First-principles data

formula; case; method; remark; standard deviation over sites beside voids of the formation energy (charge 0) [eV]; standard deviation over sites beside voids of the formation energy (charge -1) [eV]; standard deviation over sites beside voids of the formation energy (charge -2) [eV]
molecular O2 at an interstitial site in a-InGaZnO4; EF at the CBM, relative to O2 gas; DD-PBE0; "a learned potential made the glass; not checked against measurements, and a related check on crystals missed; without dispersion"; 0.45; 0.30; 0.31